DFT results

* rhombohedral Sr<sub>2</sub>RuGa (R3m, No. 160), at 1.5 GPa: OFR2 volume 30.4 Å³ per atom
* Sr2ZnO3 (Pnma): DFT (PBEsol) volume 14.3 Å³ per atom
* tetragonal SrRhSi (P4/nmm, No. 129): DFT (PBEsol) elastic constant C33 26.10 GPa, elastic constant C44 25.78 GPa, Poisson's ratio (Hill average) 0.174, longitudinal speed of sound in a polycrystal 4.025 km/s, transverse speed of sound in a polycrystal 2.528 km/s, elastic Debye temperature 289.6 K
* orthorhombic TiHfMoC<sub>3</sub> (Imm2, No. 44): DFT (PBEsol) longitudinal speed of sound in a polycrystal 7.793 km/s, transverse speed of sound in a polycrystal 4.693 km/s, elastic Debye temperature 701.7 K
* monoclinic Ba<sub>2</sub>YZrO<sub>6</sub> (C2/m, No. 12), biaxially strained by +1.2% in the (001) plane: DFT (PBEsol) (remark: without LO-TO splitting) highest zone-center phonon frequency 702 cm⁻¹
* In2AlBAs4 (Amm2), +2.25% biaxial strain in the (001) plane: MACE-MPA-0+D3(BJ) (machine-learned potential) volume 23.6 Å³ per atom
* rhombohedral CGeSi<sub>6</sub> (R3m, No. 160): DFT (PBEsol) volume 17.5 Å³ per atom
* tetragonal CdHg<sub>2</sub>ZnS<sub>4</sub> (I-42m, No. 121): HSE06 hybrid DFT formation energy -0.56 eV per atom
* triclinic Ta<sub>2</sub>W<sub>2</sub>Ru (P-1, No. 2): PBEsol+DMFT largest lasting moment of a d shell in the paramagnet 0.069 μB, largest instantaneous moment of a d shell 1.551 μB, mass enhancement of the quasiparticles 1.050
* α-KHF<sub>2</sub> (I4/mcm, No. 140): r2SCAN meta-GGA lowest optical phonon at the zone centre (negative if imaginary) 99.49 cm⁻¹, mean electronic relative permittivity 1.877, long-wavelength refractive index (mean over directions) 1.370, birefringence (extraordinary less ordinary index) -0.022 [measured: refractive index 1.352 (at 589 nm, middle principal value)]
* monoclinic In<sub>6</sub>P<sub>3</sub>SbAs<sub>2</sub> (C2/m, No. 12): HISS+SOC (remark: doubtful: the cell and its end members may not have kept one structure) energy of mixing from In2PSb and In2PAs in the C2/m structure 7.102 meV/atom
* Pb4S3Se (Pmmm): MS-PBEl (remark: doubtful) hole mass (harmonic mean over directions) 0.134 m_e